We ran hybrid DFT (HSE06) on the La_Hf–F_O center in baddeleyite-type hafnia (in its lowest form at each charge) (remark: the supercell may bias an open shell's anisotropy; not checked against measurements) and found that its biaxial strain coefficient of the formation energy ((001) plane, tensile strain positive) in charge state +1, Fermi energy at the valence-band maximum is -188 meV/% and its formation energy strain slope, uniaxial tension ∥ [100], q = +1, EF − E_VBM = 0 is -20 meV/%. We ran DD-r2SCAN on the point defect Fe_Ge in rutile germania (in its lowest form at each charge) (remark: the supercell may bias an open shell's anisotropy; not checked against measurements) and found that its biaxial strain coefficient of the formation energy ((001) plane, tensile strain positive) in charge state +1, Fermi energy at the valence-band maximum is 2 meV/% and its formation energy strain slope, uniaxial tension ∥ [100], q = +1, EF − E_VBM = 0 is 1 meV/%. When the V_O–Zr_Si center in alpha-quartz silica (in its lowest form at each charge) is calculated with DFT (r2SCAN) (remark: the supercell may bias an open shell's anisotropy; not checked against measurements), the biaxial strain coefficient of the formation energy ((001) plane, tensile strain positive) in charge state -1, Fermi energy at the valence-band maximum is -73 meV/%, the minimum ∂E_form/∂ε over orientations, uniaxial tension along [100] with lateral relaxation, charge state -1, Fermi level at Ev is -54 meV/% and the strain coefficient of the formation energy (tension positive) for uniaxial loading along [100] with free lateral relaxation, most positive over orientations, charge -1, Fermi level at EV is -6 meV/%.